Computed values

One N2 molecule in hydrogenated amorphous silicon nitride (a-SiN:H, 20 at.% H, Si44N62H26 supercell) was studied in transition-state theory on PBE0-D3(BJ) on r2SCAN+rVV10 geometries (remark: not checked against measurements; the glass is a bond-switching model; for the intact gas, which may also react with the glass; uncertain by an order of magnitude or more; a real film may be far more permeable), where its log10 permeability in mol/(m s Pa) at 25 °C (dilute-gas limit, median of 5 cells) equals -64.4, its log10 permeability in mol/(m s Pa) at 200 °C (dilute-gas limit, median of 5 cells) equals -46.4 and its log10 permeability in mol/(m s Pa) at 400 °C (dilute-gas limit, median of 5 cells) equals -37.2.